## Mg₃Y₆Cu₂Ni (space group Cmmm, orthorhombic), (010) plane strained biaxially by -0.5%
r2SCAN results
volume: 24.0 Å³ per atom

## dimagnesium titanate (space group P3̄m1, trigonal)
optB86b-vdW results
volume: 11.4 Å³ per atom

## TiNb2Al2 (space group P4/mbm)
PBEsol results
volume: 16.7 Å³ per atom

## ScZrN (space group P6̄m2, hexagonal), (112̄0) plane strained biaxially by +1.5%
MS-PBEl results
volume: 16.5 Å³ per atom

## NiVF₆ (space group R3̄, rhombohedral)
r²SCAN+rVV10 results
remark: not the ground state
volume: 11.4 Å³ per atom

## MgPt₂Al (space group I4/mmm, tetragonal)
MACE-MPA-0 (machine-learned potential) results
volume: 15.1 Å³ per atom

## CaIn₂PbBr₆ (space group R3, rhombohedral), -3% axial strain in the [0001] direction
PBEsol results
volume: 35.1 Å³ per atom

## Sb₂Ga₂S₅Se (space group C2, monoclinic)
PBEsol results
volume: 24.4 Å³ per atom

## Y₆AlGaC₂ (space group Fm3̄m, cubic)
HSE12+SOC results
volume: 23.0 Å³ per atom

## Al₃Ni₂ (space group Cmmm, orthorhombic)
HSE06 results
volume: 13.5 Å³ per atom

## NiSiP (space group F4̄3m, cubic)
PBEsol results
volume: 13.5 Å³ per atom

## RuCoGaGe (space group F4̄3m, cubic)
OFR2 results
volume: 12.6 Å³ per atom